First-principles data

NbVNi₂ in P4/mmm; r2SCAN meta-GGA; DOS at EF: 0.93 per eV per atom
Mn₃Al in I4/mmm; r2SCAN meta-GGA; DOS at EF: 0.54 per eV per atom
Sr₄Mg₃Ga in P4/mmm; r2SCAN meta-GGA; DOS at EF: 0.75 per eV per atom
HfAl₈ in I4/mmm; r2SCAN meta-GGA; DOS at EF: 0.48 per eV per atom
RuPtP in Pnma; r2SCAN meta-GGA; DOS at EF: 0.31 per eV per atom
Ba₃SnBr₂ in Immm; r²SCAN+rVV10; DOS at EF: 0.14 per eV per atom
Sm3Zn11 in Immm; r2SCAN meta-GGA; DOS at EF: 0.44 per eV per atom
Rh₂IrCu in P4/mmm; r2SCAN meta-GGA; DOS at EF: 0.77 per eV per atom